Calculated properties

crystal	symmetry	functional	remark	result
In3AlP4	I212121	PET-OMat-S (machine-learned potential)	-	mean atomic volume 24.8 Å³ per atom
ordered CdSe0.5Te0.5	#115	PET-OMAD-S (machine-learned potential)	-	elastic stiffness constant C44 18.96 GPa
As1 La2 N1	#156	DFT (PBE)	-	mean atomic volume 29.6 Å³ per atom
O4 Si1 Zr1	#216	DFT (PBEsol)	doubtful	reciprocal of the direction-averaged inverse hole effective mass 2.071 mₑ